DFT results

Mg3Pt4Si2 (space group C2/m, No. 12)
functional: r2SCAN
remark: metallic, and in good metals electrons carry most of the heat
Pugh's ratio B/G: 2.99
longitudinal sound velocity vL: 3.93 km/s
shear-wave speed cs: 1.89 km/s
average acoustic velocity: 2.13 km/s
Debye temperature (ΘD): 251 K
minimal lattice thermal conductivity (k_min): 0.67 W/mK